Computed values

We ran r2SCAN+SOC on Zr_Ta in TaWN (space group P4/nmm, #129) (1 in 8) and found that its density of states N(E) averaged over approximately EF ± 0.4 eV is 0.252 states/eV per atom. We ran GGA-PBEsol on Cu_Mn in Hf2MnRh (space group P4/mmm, #123) (1 in 8) and found that its substitution energy is 0.6 eV. When theta-Al2Cu (space group I4/mcm, #140) is calculated with HSE06 (remark: doubtful: it includes the strain energy of another functional's geometry), the E_form is -0.1 eV/atom. In the lab, it shows a formation enthalpy of -9.75 kcal/mol (298 K). We ran optPBE-vdW on Sb_As in In5N2PAs2 (space group Cm, #8) (1 in 6) (remark: doubtful: it includes the strain energy of another functional's geometry) and found that its substitution energy is 0.7 eV. We ran GGA-PBEsol on La4YCu5 (space group P4/mmm, #123) (remark: without LO-TO splitting) and found that its maximum zone-center phonon frequency (no LO-TO splitting) is 148 1/cm. We ran r²SCAN on neutral Ge_Pd in Sc2Pd2Ge3 (space group P21/m, #11) (28-atom cell) and found that its density of states N(E) averaged over approximately EF ± 0.4 eV is 0.406 states/eV per atom. When a (100)-oriented surface of BaCu2Sb2 (space group P4/nmm, #129) (4.6 Å film) is calculated with HISS, the work function Φ is 3.8 eV. We ran sX-LDA on a (11-20)-oriented surface of LaAuAsH (space group P3m1, #156) (6.5 Å film) and found that its theoretical minimum vertical band gap is 1.185 eV. We ran HSE06 on a (110)-oriented surface of TiRu3Al2 (space group P4/mmm, #123) (8.5 Å film) (remark: doubtful: it includes the strain energy of another functional's geometry) and found that its E_surf is 2.6 J m⁻². When Sc_Fe (next to 8 Fe) in D03 Fe3Ga (space group Fm-3m, #225) (1 in 24) is calculated with GGA-PBEsol, the substitution energy is 0.0 eV. We ran GGA-PBEsol on neutral Va_Si (site 1 of 3) in Ca2CoPt3Si4 (space group P-4m2, #115) (30-atom cell) and found that its density of states N(E) averaged over approximately EF ± 0.4 eV is 0.521 states/eV per atom, its DOS spin polarization near EF is 5.07 % and its highest spin magnetic moment among all atomic sites is 0.461 μ_B. When a (100)-oriented surface of Co2Ni8Zn (space group C2/m, #12) (12.2 Å film) is calculated with r²SCAN, the ⟨dNN⟩ is 2.400 Å, the height difference between the highest and lowest nuclei in the film is 11.37 Å and the separation of the closest pair of atoms is 2.317 Å. We ran GGA-PBEsol on neutral Va_Cu in Sc4PdCu2Ga (space group R-3m, #166) (32-atom cell) and found that its density of states N(E) averaged over approximately EF ± 0.4 eV is 0.778 states/eV per atom. We ran MACE-MPA-0 (machine-learned potential) on neutral H_i in TiGa (space group P-1, #2) (32-atom cell, Ti-rich) and found that its formation enthalpy is -0.5 eV. When a (10-10)-oriented surface of Hf2Ni4ZnAl (space group P-3m1, #164) (10.5 Å film) is calculated with LDA, the density of states N(E) averaged over approximately EF ± 0.2 eV is 0.576 states/eV per atom. When Bi_S in Ag2SO3 (space group P21/c, #14) (1 in 8) is calculated with WC, the net spin magnetization integrated over the cell is 0.990 μ_B and the highest spin magnetic moment among all atomic sites is 0.136 μ_B. We ran r²SCAN on a (100)-oriented surface of Sc3SiSe2 (space group Immm, #71) (7.6 Å film) and found that its work function Φ is 3.6 eV. When Se_Br in BeBr2 (space group Ibam, #72) (5% Se) is calculated with HSE06@PBE, the theoretical maximum gap around the Fermi energy is 3.991 eV, the theoretical energy separation between the highest filled and lowest empty states is 2.060 eV, the net spin magnetization integrated over the cell is 1 μ_B and the highest spin magnetic moment among all atomic sites is 0.353 μ_B. When a (001)-oriented surface of Ta2Ru (space group I4/mmm, #139) (4.8 Å film) is calculated with r²SCAN, the work function Φ is 3.7 eV. When Ir3RhIn4 (space group I4/mmm) is calculated with GGA-PBEsol (remark: without LO-TO splitting), the maximum zone-center phonon frequency (no LO-TO splitting) is 196 1/cm. We ran HSE06 on CaIr2Ge2 (space group I4/mmm, #139) and found that its density of states N(E) averaged over approximately EF ± 0.4 eV is 0.231 states/eV per atom. When Co3Cu4 (space group R3, #146) is calculated with EAM (force field), the Voigt–Reuss–Hill shear modulus is 60.11 GPa, the polycrystalline Young's modulus (Hill) is 156.3 GPa, the single-crystal elastic constant C11 is 235.2 GPa, the single-crystal elastic constant C12 is 89.75 GPa, the single-crystal elastic constant C13 is 67.83 GPa and the single-crystal elastic constant C33 is 253.1 GPa. We ran r²SCAN on the (100) surface of Zr2VSi2 (space group P4/mbm) (9.9 Å film) and found that its E_surf is 2.2 J m⁻². We ran sX-LDA on a (100)-oriented surface of TlAlPo2 (space group I4/mcm, #140) (8.6 Å film) and found that its conduction band minimum below the vacuum level is 4.7 eV.